First-principles data

HSE06 run on YPt2Cu (P4/mmm) finished: formation energy = -0.9 eV atom⁻¹
HSE06 run on zirconium aluminum germanide ZrAlGe (P-62m) (remark: doubtful: it includes the strain energy of another functional's geometry) finished: formation energy = -0.5 eV atom⁻¹
PBEsol run on intermetallic Mg4LiAg2 (R-3m) finished: formation energy = -0.2 eV atom⁻¹
r2SCAN+rVV10 run on cadmium hafnium oxide Cd6HfO8 (Fm-3m) finished: formation energy = -1.7 eV atom⁻¹